Relaxed structures from a DFT study of these cases:
- a regular Si-Si bond with added O near the interface of SiO2 on relaxed Si0.25Ge0.75(001)
- a regular Si-Si bond near the interface of SiO2 on relaxed Si0.25Ge0.75(001)

They can include metastable forms and reference structures, such as a clean host or a free molecule. Learned potentials proposed many of the starting structures, and made any amorphous part.

A periodic cell (Ge70H4O73Si66), relaxed in HSE06:
213
Lattice="11.2212 0 0 0 11.2212 0 0.0683 0.5976 30.4881" pbc="T T T"
O 10.621 5.549 0.083
O 11.137 0.304 0.373
O 3.592 11.146 0.437
Ge 6.687 1.163 0.483
Ge 1.656 7.421 0.483
O 5.364 9.32 0.466
O 5.654 5.736 0.577
Si 4.514 4.586 0.675
Si 7.009 6.626 0.724
Si 0.982 1.467 0.809
Si 10.088 10.358 0.839
Si 9.69 4.497 0.897
Si 5.947 8.466 1.737
Si 2.771 0.369 1.816
Ge 5.633 2.875 1.914
Ge 2.81 5.777 1.882
Ge 8.35 0.197 2.026
Ge 0.109 8.643 1.973
Ge 11.074 3.02 2.107
Ge 8.431 5.758 2.36
Ge 4.312 7.248 3.209
Ge 1.593 10.026 3.313
Ge 4.165 1.582 3.355
Ge 1.42 4.403 3.379
Ge 7.06 9.874 3.367
Ge 9.71 1.605 3.51
Ge 6.993 4.216 3.516
Ge 9.911 7.293 3.478
Ge 0.039 0.142 4.738
Ge 5.585 0.1 4.727
Si 2.94 8.609 4.711
Si 2.828 3.009 4.765
Ge 0.036 5.789 4.835
Ge 5.568 5.76 4.75
Si 8.486 8.627 4.84
Si 8.414 2.965 4.948
Ge 1.436 1.595 6.135
Ge 1.506 7.233 6.131
Ge 7.059 7.168 6.13
Ge 7.003 1.514 6.191
Si 4.188 4.375 6.158
Si 9.836 4.38 6.204
Si 4.227 9.958 6.155
Si 9.867 9.992 6.176
Ge 2.845 0.15 7.541
Ge 5.635 8.589 7.538
Ge 0.019 2.983 7.563
Ge 5.592 2.975 7.551
Ge 2.84 5.776 7.566
Ge 8.449 5.768 7.579
Ge 0.041 8.601 7.557
Ge 8.47 11.36 7.576
Ge 4.204 1.581 9.001
Ge 9.843 1.58 8.999
Ge 7.047 4.34 8.992
Ge 1.439 4.362 8.993
Ge 4.232 7.197 8.984
Ge 9.834 7.201 8.996
Ge 1.456 9.976 9.006
Ge 7.057 9.957 8.988
Si 2.842 2.996 10.391
Si 8.469 2.974 10.383
Ge 11.216 5.742 10.395
Ge 5.612 5.755 10.386
Si 2.86 8.586 10.392
Si 8.437 8.592 10.386
Ge 0.026 11.377 10.417
Ge 5.639 11.379 10.394
Si 9.806 9.961 11.736
Ge 1.465 1.613 11.797
Ge 7.083 1.599 11.784
Si 9.821 4.332 11.772
Si 4.209 4.366 11.763
Ge 1.451 7.156 11.753
Ge 7.033 7.186 11.769
Si 4.241 9.964 11.751
Ge 8.425 5.724 13.141
Ge 11.179 8.542 13.084
Ge 2.909 11.385 13.147
Ge 11.239 3.011 13.212
Ge 5.655 3.053 13.153
Ge 2.825 5.715 13.2
Ge 5.586 8.574 13.187
Ge 8.483 11.363 13.177
Ge 1.393 9.955 14.412
Ge 4.34 1.606 14.573
Ge 9.839 1.6 14.627
Ge 9.833 7.09 14.552
Ge 4.137 7.188 14.634
Ge 7.086 9.92 14.576
Ge 1.445 4.345 14.723
Ge 6.999 4.457 14.676
Si 8.505 8.525 15.931
Si 2.656 8.595 15.917
Ge 0.086 11.347 15.938
Si 2.882 2.871 16.032
Si 8.428 3.014 15.983
Ge 5.756 11.368 15.991
Ge 11.237 5.817 16.13
Ge 5.567 5.916 16.135
Ge 3.768 10.373 17.022
Si 2.042 0.864 17.112
Si 10.311 9.515 17.097
Si 7.211 1.552 17.338
Si 0.826 7.835 17.256
Si 4.263 4.291 17.368
Si 7.066 7.374 17.43
Ge 9.914 4.194 17.48
H 10.936 3.148 17.951
O 8.401 0.903 18.295
O 7.761 6.253 18.369
Si 5.538 2.665 18.53
O 3.301 5.073 18.488
O 6.499 8.517 18.477
H 3.972 10.016 18.493
O 9.892 9.953 18.63
O 1.855 0.82 18.769
O 1.008 7.705 18.905
O 4.357 1.605 18.958
Si 8.89 5.482 19.223
Si 9.005 11.079 19.373
Si 2.925 1.591 19.709
O 0.906 5.225 19.653
Si 2.395 4.629 19.755
O 9.946 6.588 19.78
O 2.286 3.049 19.851
O 6.198 3.182 19.913
Si 0.324 6.701 19.974
Si 6.66 9.142 19.964
O 7.716 10.356 20.037
O 9.964 0.608 20.462
O 8.153 4.804 20.504
O 5.216 9.685 20.488
Si 6.71 4.25 20.986
O 7.143 8.005 21.03
O 3.005 5.129 21.149
O 5.6 5.42 21.074
O 3.182 0.995 21.17
O 3.991 7.511 21.283
O 0.659 7.151 21.483
Si 4.235 5.976 21.716
Si 4.427 8.998 21.734
Si 10.561 11.467 21.935
O 3.128 9.83 22.183
O 10.045 9.962 22.177
O 0.949 11.447 22.166
O 6.86 3.468 22.376
Si 2.555 11.342 22.361
Si 6.925 8.005 22.638
O 5.535 8.815 22.926
O 9.926 1.251 23.02
Si 0.485 6.902 23.066
O 6.86 6.503 23.211
O 4.204 5.825 23.322
O 10.969 5.5 23.37
O 8.144 8.685 23.396
Si 9.662 9.154 23.506
O 10.753 8.012 23.721
O 3.09 0.639 23.798
O 1.905 6.963 23.814
Si 6.576 3.02 23.894
O 5.207 2.186 24.035
O 7.725 1.982 24.339
Si 9.335 1.954 24.343
O 9.832 3.463 24.348
Si 3.189 6.281 24.497
Si 10.106 5.001 24.641
Si 7.139 5.904 24.692
O 6.561 4.388 24.778
O 9.668 10.078 24.793
Si 4.096 1.35 24.854
O 8.741 5.836 24.861
O 2.803 4.974 25.343
O 3.898 7.363 25.459
O 9.822 1.229 25.706
O 3.235 2.415 25.696
O 6.472 6.915 25.781
O 4.761 11.533 25.922
O 10.963 5.143 25.992
Si 10.227 10.919 26.008
O 0.617 10.777 26.118
Si 3.258 3.854 26.402
Si 5.136 7.551 26.483
O 5.204 9.123 26.886
O 4.702 4.196 27.043
Si 4.507 10.559 27.206
O 9.585 10.321 27.367
O 2.903 10.416 27.368
Si 1.43 11.024 27.5
O 2.231 3.824 27.622
Si 10.732 5.064 27.579
O 1.353 1.374 27.804
O 4.893 6.7 27.843
O 9.219 5.532 27.932
O 10.974 3.55 28.133
O 0.582 6.089 28.245
Si 5.164 5.154 28.262
Si 1.205 2.861 28.383
O 6.742 4.897 28.491
O 5.037 11.159 28.635
Si 10.309 9.753 28.695
O 0.642 10.24 28.678
O 10.37 8.154 28.828
Si 8.101 5.511 29.097
Si 0.196 7.079 29.47
O 4.315 4.783 29.596
H 7.44 2.356 29.745
O 7.799 6.994 29.734
O 1.564 2.824 29.949
O 9.506 10.359 29.951
O 8.665 4.532 30.282
Si 5.103 11.348 30.268
H 2.77 9.02 30.483

A periodic cell (Ge70H4O73Si66, charge -1, net moment 1 μB), relaxed in HSE06:
213
Lattice="11.2212 0 0 0 11.2212 0 0.0683 0.5976 30.4881" pbc="T T T"
O 10.596 5.468 0.04
H 2.654 8.359 0.055
O 5.129 9.009 0.249
O 11.129 0.296 0.411
Ge 6.627 1.063 0.513
O 5.145 6.308 0.457
O 3.577 11.022 0.507
Si 7.768 7.206 0.625
Ge 1.589 7.39 0.556
Si 4.419 4.846 0.658
Si 0.991 1.443 0.844
Si 9.686 4.467 0.942
Si 10.041 10.37 0.856
Si 5.593 7.756 1.207
Ge 5.628 3.01 1.797
Si 2.784 0.358 1.856
Ge 2.666 5.735 1.997
Ge 0.059 8.657 2.005
Ge 8.255 0.085 2.095
Ge 11.042 2.968 2.145
Ge 8.495 5.836 2.375
Ge 4.246 7.224 3.229
Ge 6.87 9.641 3.241
Ge 4.208 1.654 3.313
Ge 1.57 10.041 3.333
Ge 9.644 1.55 3.506
Ge 1.333 4.345 3.46
Ge 6.995 4.275 3.457
Ge 9.938 7.324 3.581
Ge 5.648 0.1 4.649
Ge 5.558 5.772 4.744
Si 2.941 8.643 4.721
Ge 0.011 0.143 4.758
Si 2.832 2.999 4.778
Si 8.439 8.692 4.828
Si 8.405 2.997 4.914
Ge 0.037 5.801 4.913
Ge 1.429 1.59 6.141
Ge 7.064 7.187 6.121
Si 4.246 10.021 6.125
Ge 6.992 1.538 6.162
Si 4.192 4.381 6.162
Si 9.812 4.385 6.224
Ge 1.535 7.249 6.16
Si 9.851 9.986 6.191
Ge 2.842 0.153 7.544
Ge 5.631 8.616 7.513
Ge 8.468 0.17 7.563
Ge 5.595 2.983 7.551
Ge 11.237 2.99 7.565
Ge 2.863 5.788 7.582
Ge 8.424 5.778 7.589
Ge 0.043 8.612 7.567
Ge 4.201 1.593 8.999
Ge 9.841 1.59 9.004
Ge 7.038 4.348 9.004
Ge 1.44 4.374 8.991
Ge 4.247 7.225 8.987
Ge 9.83 7.206 8.995
Ge 1.46 9.982 9.015
Ge 7.056 9.977 8.973
Si 2.842 3.008 10.393
Si 8.47 2.986 10.389
Ge 5.614 5.775 10.393
Ge 11.215 5.751 10.395
Si 2.865 8.597 10.401
Si 8.436 8.61 10.378
Ge 0.026 11.388 10.42
Ge 5.637 11.389 10.39
Si 9.806 9.972 11.736
Ge 1.466 1.625 11.799
Ge 7.081 1.607 11.783
Si 9.823 4.342 11.777
Si 4.207 4.382 11.765
Ge 1.452 7.165 11.755
Ge 7.039 7.203 11.77
Si 4.245 9.977 11.757
Ge 8.429 5.739 13.142
Ge 11.181 8.554 13.084
Ge 11.243 3.022 13.216
Ge 5.655 3.065 13.152
Ge 2.824 5.726 13.205
Ge 5.591 8.587 13.191
Ge 2.911 11.397 13.151
Ge 8.484 11.374 13.178
Ge 1.395 9.966 14.416
Ge 4.342 1.619 14.576
Ge 9.842 1.609 14.629
Ge 9.838 7.102 14.554
Ge 4.14 7.2 14.636
Ge 7.09 9.931 14.58
Ge 1.448 4.355 14.728
Ge 7.001 4.468 14.675
Si 8.511 8.537 15.932
Si 2.659 8.605 15.921
Ge 0.089 11.358 15.944
Si 2.885 2.883 16.039
Si 8.429 3.024 15.983
Ge 5.76 11.379 15.993
Ge 11.242 5.829 16.133
Ge 5.571 5.927 16.137
Ge 3.771 10.384 17.026
Si 2.046 0.875 17.117
Si 10.316 9.522 17.1
Si 7.217 1.559 17.338
Si 0.832 7.843 17.262
Si 4.27 4.301 17.372
Si 7.07 7.387 17.428
Ge 9.914 4.208 17.478
H 10.933 3.163 17.962
O 8.406 0.911 18.302
O 7.767 6.276 18.379
Si 5.548 2.675 18.529
O 3.314 5.078 18.503
O 6.5 8.533 18.474
H 3.973 10.03 18.498
O 9.892 9.954 18.636
O 1.862 0.832 18.778
O 1.016 7.712 18.914
O 4.367 1.617 18.966
Si 8.896 5.496 19.223
Si 9.009 11.085 19.375
Si 2.936 1.597 19.715
O 0.913 5.227 19.656
Si 2.402 4.634 19.764
O 9.956 6.595 19.789
O 2.297 3.054 19.871
O 6.216 3.186 19.913
Si 0.334 6.704 19.98
Si 6.666 9.149 19.962
O 7.719 10.366 20.044
O 9.975 0.608 20.463
O 8.159 4.821 20.507
O 5.224 9.686 20.498
Si 6.719 4.258 20.986
O 7.154 8.006 21.018
O 5.598 5.419 21.07
O 3.199 0.994 21.173
O 3.003 5.141 21.161
O 4 7.514 21.31
O 0.673 7.147 21.491
Si 4.241 5.975 21.729
Si 4.445 9.001 21.752
Si 10.577 11.459 21.931
O 3.154 9.841 22.21
O 10.079 9.946 22.163
O 0.966 11.451 22.167
O 6.875 3.478 22.375
Si 2.572 11.352 22.372
Si 6.95 7.998 22.627
O 5.567 8.812 22.931
O 9.93 1.231 23.017
Si 0.516 6.9 23.077
O 6.891 6.49 23.186
O 4.219 5.805 23.333
O 11.023 5.491 23.393
O 8.175 8.672 23.38
Si 9.689 9.148 23.499
O 10.778 8.006 23.729
O 3.095 0.667 23.805
O 1.941 6.982 23.812
Si 6.591 3.029 23.893
O 5.219 2.201 24.026
Si 9.343 1.946 24.338
O 7.734 1.982 24.332
O 9.848 3.453 24.313
Si 3.217 6.296 24.51
Si 10.137 4.981 24.646
Si 7.177 5.908 24.675
O 6.588 4.396 24.778
O 8.778 5.832 24.839
O 9.687 10.088 24.771
Si 4.106 1.38 24.859
O 2.808 5.018 25.386
O 3.95 7.391 25.433
O 9.825 1.226 25.703
O 3.253 2.461 25.683
O 6.525 6.946 25.74
O 4.772 11.568 25.926
O 10.969 5.086 26.011
Si 10.245 10.916 25.999
O 0.635 10.797 26.094
Si 3.273 3.882 26.429
Si 5.194 7.582 26.454
O 5.264 9.155 26.84
O 4.714 4.228 27.065
Si 4.523 10.563 27.194
O 9.614 10.291 27.346
O 2.918 10.367 27.298
Si 1.463 11.004 27.476
Si 10.739 5.007 27.603
O 2.258 3.815 27.654
O 1.431 1.351 27.803
O 4.963 6.734 27.805
O 9.209 5.398 27.951
O 11.013 3.495 28.145
O 0.562 6.078 28.237
Si 5.177 5.197 28.279
Si 1.249 2.827 28.409
O 6.729 4.858 28.548
O 0.676 10.216 28.646
O 4.996 11.158 28.635
Si 10.338 9.751 28.692
O 10.371 8.151 28.851
Si 8.111 5.43 29.144
Si 0.184 7.051 29.486
O 4.289 4.917 29.6
H 7.37 2.142 29.712
O 7.853 6.932 29.691
O 9.536 10.413 29.911
O 1.589 2.782 29.974
Si 5.051 11.165 30.295
O 8.638 4.474 30.357

A periodic cell (Ge70H4O73Si66, charge -2), relaxed in HSE06:
213
Lattice="11.2212 0 0 0 11.2212 0 0.0683 0.5976 30.4881" pbc="T T T"
O 10.572 5.477 0.044
H 2.635 8.362 0.071
O 5.088 8.973 0.271
O 5.123 6.28 0.405
O 11.142 0.306 0.468
Ge 6.614 1.039 0.535
Si 7.933 7.454 0.521
O 3.566 11.02 0.517
Ge 1.582 7.38 0.573
Si 4.409 4.83 0.653
Si 10.032 10.364 0.835
Si 0.985 1.47 0.874
Si 9.615 4.537 0.971
Si 5.687 7.686 1.142
Ge 5.629 3.005 1.809
Si 2.777 0.356 1.872
Ge 2.683 5.74 2.018
Ge 0.018 8.638 1.993
Ge 8.252 0.06 2.1
Ge 11.005 3.013 2.142
Ge 8.354 5.944 2.314
Ge 4.297 7.245 3.204
Ge 4.209 1.648 3.321
Ge 6.867 9.623 3.255
Ge 1.555 10.012 3.319
Ge 9.642 1.547 3.495
Ge 1.33 4.348 3.461
Ge 7.014 4.283 3.453
Ge 9.899 7.292 3.563
Ge 5.653 0.095 4.654
Ge 11.229 0.133 4.745
Ge 5.549 5.757 4.737
Si 2.946 8.623 4.703
Si 2.827 2.995 4.779
Si 8.447 8.685 4.837
Si 8.403 2.989 4.911
Ge 0.024 5.801 4.907
Ge 1.423 1.579 6.135
Ge 7.059 7.175 6.114
Si 4.238 10.009 6.116
Ge 6.992 1.538 6.164
Si 4.188 4.379 6.165
Si 9.81 4.377 6.221
Ge 1.53 7.248 6.15
Si 9.851 9.984 6.193
Ge 5.627 8.607 7.506
Ge 2.839 11.367 7.539
Ge 8.465 0.164 7.563
Ge 5.592 2.981 7.552
Ge 11.234 2.982 7.562
Ge 2.853 5.785 7.579
Ge 8.422 5.772 7.585
Ge 0.043 8.609 7.565
Ge 4.198 1.586 8.996
Ge 9.838 1.584 9.004
Ge 7.037 4.344 9.005
Ge 1.436 4.367 8.99
Ge 4.242 7.22 8.984
Ge 9.828 7.202 8.992
Ge 1.46 9.976 9.016
Ge 7.053 9.969 8.969
Si 2.841 3.003 10.392
Si 8.469 2.981 10.391
Ge 11.212 5.746 10.394
Ge 5.611 5.771 10.392
Si 2.865 8.592 10.403
Si 8.433 8.603 10.377
Ge 0.024 11.382 10.419
Ge 5.635 11.381 10.388
Si 9.804 9.966 11.736
Ge 1.465 1.619 11.797
Ge 7.08 1.601 11.782
Si 9.823 4.338 11.779
Si 4.207 4.377 11.765
Ge 1.45 7.159 11.754
Ge 7.037 7.198 11.771
Si 4.246 9.971 11.758
Ge 8.428 5.735 13.143
Ge 11.18 8.55 13.085
Ge 11.243 3.017 13.217
Ge 5.654 3.06 13.153
Ge 2.824 5.721 13.206
Ge 5.591 8.582 13.193
Ge 2.91 11.392 13.15
Ge 8.483 11.369 13.179
Ge 1.395 9.962 14.417
Ge 4.341 1.614 14.577
Ge 9.843 1.604 14.63
Ge 9.838 7.097 14.555
Ge 4.14 7.196 14.638
Ge 7.09 9.926 14.583
Ge 1.449 4.349 14.728
Ge 7.002 4.464 14.676
Si 8.513 8.533 15.935
Si 2.66 8.601 15.924
Ge 0.092 11.355 15.949
Si 2.886 2.877 16.042
Si 8.43 3.02 15.983
Ge 5.759 11.375 15.996
Ge 11.244 5.826 16.134
Ge 5.574 5.925 16.139
Ge 3.771 10.38 17.032
Si 2.049 0.871 17.125
Si 10.32 9.517 17.101
Si 7.218 1.555 17.337
Si 0.834 7.838 17.264
Si 4.272 4.298 17.37
Si 7.074 7.386 17.432
Ge 9.915 4.205 17.478
H 10.933 3.162 17.97
O 8.409 0.907 18.302
O 7.768 6.276 18.388
Si 5.552 2.675 18.528
O 3.317 5.077 18.503
O 6.509 8.534 18.483
H 3.971 10.024 18.505
O 9.896 9.948 18.639
O 1.869 0.832 18.789
O 1.021 7.708 18.918
O 4.375 1.615 18.973
Si 8.901 5.492 19.223
Si 9.019 11.085 19.374
Si 2.946 1.597 19.723
O 0.919 5.223 19.662
Si 2.411 4.636 19.766
O 9.961 6.591 19.792
O 2.309 3.057 19.88
O 6.216 3.194 19.912
Si 0.338 6.701 19.983
Si 6.676 9.152 19.97
O 7.731 10.368 20.053
O 9.992 0.617 20.451
O 8.166 4.818 20.509
O 5.234 9.691 20.505
Si 6.723 4.261 20.987
O 7.162 8.009 21.027
O 5.608 5.428 21.073
O 3.209 1.001 21.184
O 3.013 5.152 21.158
O 4.014 7.521 21.324
O 0.677 7.143 21.493
Si 4.251 5.979 21.737
Si 4.458 9.009 21.762
Si 10.59 11.467 21.921
O 10.091 9.949 22.132
O 3.164 9.847 22.215
O 0.978 11.457 22.173
O 6.874 3.481 22.375
Si 2.585 11.359 22.385
Si 6.962 8.005 22.638
O 5.582 8.828 22.939
O 9.936 1.245 22.997
Si 0.529 6.906 23.083
O 6.894 6.502 23.201
O 4.227 5.797 23.337
O 11.034 5.504 23.414
O 8.196 8.679 23.377
Si 9.709 9.164 23.479
O 10.799 8.027 23.723
O 3.116 0.667 23.816
O 1.959 6.99 23.805
Si 6.599 3.034 23.896
O 5.221 2.218 24.03
O 7.737 1.973 24.317
Si 9.347 1.958 24.321
O 9.825 3.474 24.279
Si 3.225 6.295 24.515
Si 10.138 4.988 24.66
Si 7.187 5.916 24.692
O 9.717 10.138 24.721
O 6.612 4.399 24.781
O 8.789 5.856 24.844
Si 4.122 1.387 24.876
O 2.802 5.017 25.382
O 3.96 7.394 25.428
O 9.843 1.252 25.686
O 3.254 2.464 25.689
O 6.526 6.945 25.757
O 4.813 11.588 25.936
O 10.96 5.058 26.027
Si 10.276 10.941 25.969
O 0.667 10.843 26.051
Si 3.268 3.887 26.438
Si 5.192 7.584 26.468
O 5.276 9.16 26.832
O 4.711 4.239 27.058
O 2.94 10.389 27.249
Si 4.546 10.572 27.201
O 9.65 10.276 27.289
Si 1.487 11.025 27.445
Si 10.719 5.003 27.627
O 2.249 3.824 27.657
O 1.443 1.365 27.799
O 4.931 6.737 27.808
O 9.188 5.386 27.951
O 11.01 3.491 28.165
O 0.538 6.085 28.245
Si 5.165 5.2 28.291
Si 1.249 2.833 28.427
O 6.717 4.882 28.541
O 0.714 10.207 28.593
Si 10.367 9.776 28.66
O 4.995 11.141 28.653
O 10.384 8.181 28.845
Si 8.09 5.481 29.156
Si 0.167 7.062 29.501
O 4.269 4.883 29.596
H 7.352 2.117 29.73
O 7.856 6.98 29.66
O 9.596 10.553 29.817
O 1.595 2.78 29.986
Si 5.041 11.127 30.325
O 8.602 4.509 30.368
